DFT results

With r²SCAN+rVV10, we obtain for orthorhombic La₃SbAs in Pnma, no. 62 a magnitude of the La spin magnetic moment with spin-orbit coupling of 0.12 μ_B.